Task: estimate the r2SCAN+rVV10 result for H2SeO4 (space group P212121).
Answer: c<sub>V</sub>(298 K) 0.682 J/g·K

Q: What does r2SCAN+U give for Li<sub>2</sub>CrCl<sub>4</sub> (space group C2/c)?
A: The c<sub>V</sub>(298 K) is 0.771 J/g·K.

Q: What does r2SCAN+U give for Mg3NiO4 (space group Pm-3m)?
A: The c<sub>V</sub>(298 K) is 0.768 J/g·K.

Q: What does DFT (r2SCAN) give for ZnScInS<sub>4</sub> (space group Imma)?
A: The c<sub>V</sub>(298 K) is 0.450 J/g·K.